When a neutral V(W) center (next to 6 Mo and 2 Nb) in Mo5W6Nb (Immm, No. 71) (24-atom cell, from the pure elements) is calculated with PET-OMat-S (machine-learned potential), the ΔEf is 3.1 eV.
When an Al(Ge) center in A15 Cr3Ge (1 in 8) is calculated with DFT (PBEsol), the D(E) averaged from about 0.4 eV below to about 0.4 eV above EF is 0.730 states/eV per atom.
When Mg substituting for W in WV2O6 (P42/mnm) (1 in 4) is calculated with DFT (r2SCAN), the cell length a is 4.592 Å, the cell length c is 8.845 Å, the average nearest-neighbor distance at the 6-coordinate dopant site is 2.076 Å and the ΔV_atom/V_atom is -1.474 %.
When Pb4Sr2Te3Se3 (C2/m, No. 12) is calculated with HISS, the calculated bandgap energy is 1.4 eV.
We ran hybrid DFT (HSE06) on a neutral V(Mg) center in AgNiMg2 (Fm-3m, No. 225) (32-atom cell) and found that its D(E) averaged from about 0.4 eV below to about 0.4 eV above EF is 0.347 states/eV per atom.
We ran r²SCAN+rVV10 on a neutral V(Se) center (site 5 of 6) in Mo3TaSe6Te2 (P1, No. 1) (24-atom cell, from the pure elements) and found that its ΔEf is 2.8 eV.
We ran WC on the (11-20) NiPdCo4 surface (P-6m2, No. 187) (6.3 Å film) and found that its calculated bandgap energy is 0.0 eV.
When the (11-20) InZnAuBa surface (R3m, No. 160) (6.8 Å film) is calculated with DFT (LDA) (remark: doubtful), the D(E) averaged from about 0.2 eV below to about 0.2 eV above EF is 0.718 states/eV per atom.
We ran DFT (r2SCAN) on the (110) surface of SnSSe (F-43m) (9.4 Å film) and found that its calculated Eg^dir is 0.739 eV.
We ran DFT (r2SCAN) on a Sc(Ti) center in CuCo3TaTi (R3m, No. 160) (1 in 4) and found that its D(E) averaged from about 0.4 eV below to about 0.4 eV above EF is 1.227 states/eV per atom.
We ran hybrid DFT (HSE06) on Y4Ge2N (I4/mmm, No. 139) (remark: doubtful: it includes the strain energy of another functional's geometry) and found that its enthalpy of formation is -1.1 eV atom⁻¹.
When the (100) surface of CaScTaIr2 (I-4m2) (4.3 Å film) is calculated with hybrid DFT (HSE06), the D(E) averaged from about 0.2 eV below to about 0.2 eV above EF is 0.673 states/eV per atom.